Calculated properties

* InGaAl3P5 [Imm2], -1.2% biaxial strain in the (010) plane: GFN1-xTB (tight binding) elastic strain energy 2.767 meV/atom, mean in-plane stress σ$_∥$ (positive = tensile) -1.657 GPa
* BiSbSeTe$_2$ [C2/m], -3% biaxial strain in the (100) plane: PET-MAD-S 1.6+D3(BJ) (machine-learned potential) elastic strain energy 11.09 meV/atom, mean in-plane stress σ$_∥$ (positive = tensile) -1.912 GPa
* ordered GaSb$_{0.75}$As$_{0.25}$ [Cm], +2% biaxial strain in the (001) plane, other dimensions held: BLYP+D3 elastic strain energy 7.753 meV/atom, mean in-plane stress σ$_∥$ (positive = tensile) 2.032 GPa
* Y2Cl3 [C2/m], +2.4% biaxial strain in the (001) plane: PET-OMat-S+D3(BJ) (machine-learned potential) elastic strain energy 4.859 meV/atom, mean in-plane stress σ$_∥$ (positive = tensile) 1.229 GPa
* Pb$_2$ZrSnO$_6$ [R3m], +0.8% biaxial strain in the (0001) plane: MACE-MPA-0 (machine-learned potential) elastic strain energy 1.468 meV/atom, mean in-plane stress σ$_∥$ (positive = tensile) 1.963 GPa
* GaAlNAs [P3m1], +4.5% uniaxial strain along [1-100]: PET-OMat-S (machine-learned potential) elastic strain energy 9.087 meV/atom, stress along the uniaxial loading direction (positive for tension) 3.206 GPa
* Sc$_3$InGa$_2$N$_6$ [P3m1], -3.6% biaxial strain in the (0001) plane: PET-OMat-S+D3(BJ) (machine-learned potential) elastic strain energy 43.82 meV/atom, mean in-plane stress σ$_∥$ (positive = tensile) -18.96 GPa
* β-gallium(II) sulfide [P6$_3$/mmc], +2% biaxial strain in the (0001) plane, other dimensions held: PBE+D3(BJ) (remark: doubtful) elastic strain energy 6.622 meV/atom
* carbon, nanosheet, -3% biaxial strain in its plane: DFT-LDA elastic strain energy 68.10 meV/atom, mean in-plane 2D stress (positive = tensile) -15.00 N/m
* LiAgF$_4$ [P2$_1$/c], +4.5% uniaxial strain along [100], other dimensions held: r²SCAN elastic strain energy 6.323 meV/atom, stress along the uniaxial loading direction (positive for tension) 3.190 GPa
* ordered Ge$_{0.75}$Si$_{0.25}$ [P$\bar{3}$m1], +2% biaxial strain in the (11-20) plane: DFT-LDA elastic strain energy 9.291 meV/atom, mean in-plane stress σ$_∥$ (positive = tensile) 3.432 GPa
* WCrN [P4/nmm], -1% uniaxial strain along [110]: PET-OMat-S (machine-learned potential) elastic strain energy 2.200 meV/atom, stress along the uniaxial loading direction (positive for tension) -6.712 GPa